Computed values

## (-112)-oriented triclinic TiSn4O10 surface (space group #2), 5 O termination above Ti2Sn8O10, from the bulk band edges
HSE06 results
ionization potential (IP): 9.00 eV

## rhombohedral BaSrZnAl (space group #160)
r²SCAN+rVV10 results
theoretical Eg: 0.00 eV

## tetragonal SrCoGe (space group #129)
r²SCAN+rVV10 results
formation energy: -0.36 eV atom⁻¹

## AgNi(SO4)2 (space group P-1), (001) surface, ending in half a plane of Ag over O, from the bulk band edges
HSE06 results
ionization potential (IP): 6.97 eV

## M-type LuTaO4 (space group C2/c), interstitial O
r²SCAN with HSE06 band edges results
remark: further charges may be stable
unpaired electron number in the q = +2 state: 0.00
unpaired electron number in the q = +1 state: 1
unpaired electron number in the q = 0 state: 0.00
unpaired electron number in the q = -2 state: 0.00

## CdPtGeO5 (space group C2/c), Cd vacancy
r²SCAN with HSE06 band edges results
remark: further charges may be stable
(2-/-) level relative to the valence band maximum: 0.93 eV
(2-/-) level's depth below the conduction band minimum: 1.44 eV

## In1.5Sc4.5WO12 (space group #148), configurationally random alloy
r2SCAN results
cell volume per atom: 11.6 Å³ per atom

## cubic TiSiO4 (space group #216), H(i), in the growth that favours it most
r²SCAN with HSE06 band edges results
defect formation energy E^f for a mid-gap Fermi level: 1.17 eV

## AlN, nearest-neighbor B(Al)–Vac(Al) pair
HSE06 results
remark: B_Al–v_Al can rearrange into a lower defect
(3-/2-) level relative to the valence band maximum: 2.98 eV
(3-/2-) level's depth below the conduction band minimum: 2.61 eV

## monoclinic ScVTe2O8 (space group #14)
r²SCAN+rVV10 with HSE06 band edges results
remark: only lower bounds
depth of the n-type pinning level below EC: 0.63 eV

## orthorhombic TlTaS3 (space group #62), F(S), site 4c at 0.25 0.25 0.79, in the growth that favours it most
r²SCAN with HSE06 band edges results
defect formation energy at the valence band maximum (q = +1): -0.73 eV
defect formation energy at the valence band maximum (q = 0): 0.36 eV
defect formation energy at the valence band maximum (q = -1): 2.08 eV

## Si, Ru(i) diffusion, q = 0, unpaired electrons: 2
r2SCAN results
remark: By the program's test, r2SCAN's top is a crossing of two electronic states, and not a smooth saddle
migration energy Em for 3D transport: 1.10 eV